Crystal, Space group, System, Method, Remark, Quadrupolar coupling constant of ⁹¹Zr [MHz]
monoclinic ZrO2, P21/c, "W on Zr's site, charge -1, spin 3/2, about C1 symmetry, nucleus: Zr with 7 O at 2.05 to 2.27 Å, 3.18 Å from the atom with the most spin", DD-PBE0 on HSE06 geometries, not checked against measurements, -20.3
hafnium zirconium oxide HfZrO₄, "Pc, no. 7", "La(Hf)-V(O), polar orthorhombic phase, Hf and Zr in alternate (001) planes, charge -2, spin 1/2, on the O site with 2 Hf and 1 Zr at a mean 2.11 Å, about C1 symmetry, nucleus: Zr with 7 O at 2.00 to 2.29 Å, with the most spin", r2SCAN on HSE06 geometries, not checked against measurements, -29.7